crystal; case; theory; remark; shortest bond length B-Cl [Å]; longest bond length B-Cl [Å]; shortest bond length B-W (to the surface) [Å]; longest bond length B-W (to the surface) [Å]; height above the adsorbate-free surface's top heavy atom [Å]
bare (110)-oriented tungsten surface; "B atom (in BCl2; bonded to 2 Cl, and to 3 W of the surface) of the adsorbed product of the step BCl3 → BCl2* + Cl*, at a coverage of 0.88/nm²"; r²SCAN+rVV10; the product may have lower forms; 1.86; 1.93; 2.19; 2.49; 1.6